DFT results

r²SCAN ΔSCF on r²SCAN+rVV10 geometries predicts that a C atom (bonded to H, 2 C and Co; one of 5 alike) of intact adsorbed CoCp(CO)2 on fluorinated monoclinic HfO$_{2}$($\bar{1}$11) surface (18.3 F/nm²) (surface coverage 0.76 nm⁻²) (remark: its lab check passed, but had no case like this; the surface is metastable, as it has a lower form; a bond of the surface opens) has a core-level C 1s binding energy (from the vacuum level of the adsorbate-free surface, calibrated to one measured line) of 290.93 eV.
HSE06 ΔSCF on r²SCAN+rVV10 geometries gives a C atom (in C6H10; bonded to 3 H and C; one of 2 alike) of reacted 3-hexyne (turned into C7H13 (with CH3 from the slab, on Si)) on a-SiO$_{2}$ carrying 2.1 trimethylsilyloxy groups and 2.1 OH per square nanometre (surface coverage 0.69 nm⁻²) (remark: its lab check passed, but had no case like this; one small patch, and a learned potential made the glass; the surface is metastable, as it has a lower form; other products may be lower) a core-level C 1s binding energy (from the vacuum level of the adsorbate-free surface, calibrated to one measured line) of 289.54 eV.